DFT results

We ran r²SCAN+rVV10 on a short-circuited TiN(111)/Hf0.5Zr0.5O2(001)/TiN(111) capacitor with a polar Pca2_1 film and Ti-terminated electrodes (8 cation planes thick, ordered alloy, rock-salt TiN strained to fit the film, abrupt single-domain model, polarization counted from cubic fluorite, with Mo in place of the metal of the electrode's first plane at its top interface, polarized away from the top interface, at the interface that the polarization points away from) (remark: not checked against measurements; the film became distorted at an interface) and found that its N_contacts/A for O(film)–Mo(electrode) is 22.7 per nm², its minimum O(film)–Mo(electrode) interatomic distance d_min is 2.11 Å, its average contact length d_avg from oxygen in the film to molybdenum in the electrode is 2.22 Å, its N_contacts/A for Zr(film)–Mo(electrode) is 13.9 per nm², its minimum Zr(film)–Mo(electrode) interatomic distance d_min is 2.77 Å and its average contact length d_avg from zirconium in the film to molybdenum in the electrode is 3.27 Å.